DFT results

[r2SCAN] quadruple perovskite Ru₄Cu₃LaO₁₂: unscreened Drude plasma frequency ħω_p = 2.03 eV, absorptance averaged over the solar spectrum in the opaque limit = 65 %, luminous transmittance of a 10 nm thick film = 58 %, mean ε2 over 800–2500 nm (interband only, no Drude term) = 9.7
[r2SCAN+rVV10] Ca₂SrBaSe₄ [P2/m, #10]: E above hull = 34 meV per atom, cohesive energy = 4.76 eV/atom, mass density = 4.38 g/cm^3
[r2SCAN] Gd₄NCl₅ [C2/m, #12]: computed band-gap energy = 0.17 eV
[r2SCAN] RbCuPu2S4 [Cmcm]: NN Cu–S separation = 2.32 Å, NN Pu–S separation = 2.75 Å, NN Rb–S separation = 3.27 Å